{"formula": "gaseous GaMe2(PH3)", "case": "name: dimethyl(phosphine)gallium", "xc": "ωB97M-V//ωB97X-D3(BJ)", "√⟨r²⟩ for the orbital holding the added electron in the fragmented anion [Å]": 2.3}